First-principles data

Compound & System & Method & Remark & log10 of the proton hop rate (s⁻¹) to another O, lowest-barrier hop, charge state +1, 100 °C & log10 of the proton hop rate (s⁻¹) to another O, lowest-barrier hop, charge state +1, 250 °C & log10 of the proton hop rate (s⁻¹) to another O, lowest-barrier hop, charge state +1, 400 °C \\
\hline
H_i in a melt-quenched a-InGaZnO4 model, dT/dt = -270 K/ps during the quench & mean over sites & HSE06 + transition-state theory with r2SCAN prefactors & a learned potential made the glass; not checked against measurements & 5.0 & 7.3 & 8.6 \\